## orthorhombic SnSi2O6 (C222), on the lattice of GeSi2O6
PBEsol results
me*: 0.63 m₀

## monoclinic GeSi2O6 (C2)
PBE results
me*: 0.54 m₀

## α-MgH2 (P42/mnm)
r²SCAN results
me*: 0.49 m₀

## rhombohedral Si2O3H2 (R-3), -1.2% uniaxial strain along [0001]
rev-vdW-DF2 results
me*: 1.18 m₀